MACE-MPA-0 (machine-learned potential) predicts that Bi3SbTe6 [P21/m] has a shear modulus (Hill average) of 5.78 GPa, a Young's modulus (Hill average) of 15.59 GPa, a Poisson's ratio (Hill average) of 0.348, a longitudinal speed of sound in a polycrystal of 1.916 km/s, a transverse speed of sound in a polycrystal of 0.926 km/s and an elastic Debye temperature of 92.75 K. MACE-MPA-0 (machine-learned potential) predicts that monoclinic Zn2Li2Rb2TeS3 [C2] has a shear modulus (Hill average) of 12.44 GPa, a Young's modulus (Hill average) of 31.55 GPa, a highest zone-centre vibration of the computed cell of 391.8 cm⁻¹, an energy of mixing from RbLiZnTe2 and RbLiZnS2 in the I-4m2 structure of 19.48 meV/atom, a Poisson's ratio (Hill average) of 0.269 and a longitudinal speed of sound in a polycrystal of 3.322 km/s. PET-OMat-S (machine-learned potential) gives trigonal HgCd2SeTe2 [P3m1] a shear modulus (Hill average) of 13.78 GPa, a Young's modulus (Hill average) of 36.72 GPa, an elastic constant C11 of 58.87 GPa, an elastic constant C12 of 26.83 GPa, an elastic constant C13 of 23.38 GPa and an elastic constant C33 of 62.84 GPa. PET-OMAD-S (machine-learned potential) gives monoclinic Ta2Hf2C3 [C2/m] a shear modulus (Hill average) of 153.7 GPa, a Young's modulus (Hill average) of 374.3 GPa, a Poisson's ratio (Hill average) of 0.218, a longitudinal speed of sound in a polycrystal of 5.575 km/s, a transverse speed of sound in a polycrystal of 3.349 km/s and an elastic Debye temperature of 468.2 K.